Computed values

## bixbyite indium oxide [#206], pair made of C substituting for O and H at an interstitial site, charge 0, spin 1/2, about C1 symmetry, nucleus: In with 5 O at 2.15 to 2.26 Å, 1 C at 2.16 Å and 1 H at 2.41 Å, 2.16 Å from the atom with the most spin
HSE06 results
remark: this charge is never the stable one; the isotropic part lacks core polarization
principal ¹¹⁵In hyperfine value (smallest in size): -63.5 MHz
principal ¹¹⁵In hyperfine value (middle in size): -99.5 MHz
principal ¹¹⁵In hyperfine value (largest in size): -102 MHz